First-principles data

An O atom (bonded to 2 In, 1 Ga and 1 Zn; 2.79 Å from the defect) at an O vacancy (charge 0; the missing O was bonded to 1 In, 1 Ga and 1 Zn; nearest metals Ga at 1.6 Å, In at 2.4 Å, Zn at 2.5 Å, Zn at 2.8 Å and In at 3.0 Å) in amorphous InGaZnO4 (cooled at 270 K/ps) was studied in r2SCAN (remark: such values missed their lab check; a learned potential made the glass; it may ionize in a larger cell), where its NQCC C_Q for ¹⁷O equals 1.93 MHz and its EFG tensor asymmetry equals 0.30.